First-principles data

## WBiSe2 (space group P-6m2)
r2SCAN+rVV10 results
formation enthalpy: -0.29 eV per atom

## AlAg2BSe4 (space group I-4)
AMSET without the carriers' screening of phonons (r2SCAN's bands fitted to HSE06's, with spin-orbit coupling) results
Fröhlich scattering fraction for electrons in the impurity-free crystal at 600 K: 90 %
thermoelectric power factor (PF) anisotropy ratio, best/worst axis, with electron doping optimised for the best axis (AMSET, T = 600 K): 1.0
AMSET-calculated best-axis power factor (PF) at 600 K, maximized over electron concentration: 5.1 μW/(cm K²)
n-type electrical conductivity from AMSET at a carrier density of 10¹⁹ cm⁻³ and T = 600 K: 158 S/cm
μn from AMSET at 600 K and 10¹⁹ electrons/cm³: 99 cm²/Vs

## Zr2Sc3N4 (space group R-3m)
anisotropic Eliashberg theory in r2SCAN results
Tc (anisotropic Eliashberg, r2SCAN, any SOC correction included): 0.7 K

## Bi2Mg2K (space group I4/mmm)
r2SCAN+rVV10 results
mass density: 5.29 g cm⁻³
signed distance to the hull of all other phases (positive above): 44 meV atom⁻¹
E_coh: 2.37 eV per atom
D(EF): 0.57 per eV per atom

## Tl2BaSnTe4 (space group Ama2)
r2SCAN+rVV10 results
V/N: 35.4 Å3/atom

## LuCuO3 (space group Pnma)
AMSET without the carriers' screening of phonons (r2SCAN's bands fitted to HSE06's, with spin-orbit coupling) results
AMSET hole drift mobility at T = 600 K: 1 cm²/Vs
maximum p-type power factor at 600 K from AMSET: 3.6 μW/(cm K²)
S (AMSET, p = 10¹⁹ cm⁻³, T = 600 K): 564 uV/K
peak p-type ZT at 600 K with an assumed lattice thermal conductivity: 0.20
second-best-axis μp at 600 K computed with AMSET: 1 cm²/Vs
polar optical phonon scattering rate of holes in the pure crystal at 600 K: 352.4 per ps

## LiIn4AlSe3S5 (space group R3m)
r2SCAN+rVV10 results
formation enthalpy: -0.87 eV per atom

## In4GaP5 (space group C2)
HSE results
computed bandgap energy: 1.56 eV
measured: Ga0.2In0.8P (alloy, F-43m): band gap = 1.54 eV (single crystal, 300 K, direct, absorption)

## SnS (stannous sulfide) (space group P213)
HSE results
computed bandgap energy: 2.11 eV
measured: SnS (α, herzenbergite): band gap = 1.1 eV (bulk)

## Y2LaLi (space group R-3m)
r²SCAN results
V/N: 32.0 Å3/atom

## CaY4PtAu9 (space group I4mm)
r²SCAN results
smallest principal plasma frequency: 4.00 eV
maximum plasma frequency over all directions: 4.39 eV
ħω_p,a: 4.39 eV
ωp (E ∥ b): 4.39 eV
intraband plasma frequency for c-axis polarisation: 4.00 eV
√⟨v_F²⟩: 6.29 10⁵ m/s

## Ba2IrB (space group Cmcm)
r²SCAN results
√⟨v_F²⟩: 4.62 10⁵ m/s
ħω_p,a: 5.47 eV
ωp (E ∥ b): 1.77 eV
intraband plasma frequency for c-axis polarisation: 1.78 eV

## CsCuAl2Te4 (space group Ama2)
r2SCAN+rVV10 results
V/N: 32.9 Å3/atom

## W2B3 (space group R-3m), (10-14) surface
r2SCAN+rVV10 results
E_surf: 3.47 J/m²

## SbAsSe2S (space group P21/c)
r2SCAN+rVV10 results
magnetic moment: 0.00 μ_B/atom

## Fe2Sr2O5 (space group Pbam), temperature: 300
r²SCAN results
r2SCAN BTE 4ph share of heat-carrying phonon scattering at T = 300 K: 6.5 %
phonon MFP at 50% of cumulative κL at 300 K from the Boltzmann transport equation with r2SCAN: 15.6 nm